First-principles data

In2Al3N5 (R3m), at 10 GPa by r²SCAN -> ΔV/V -5.035 %
BSe (R-3m) by PBEsol+D3 -> frequency of the lowest Γ-point optical mode (negative values denote imaginary frequencies) 128.2 cm-1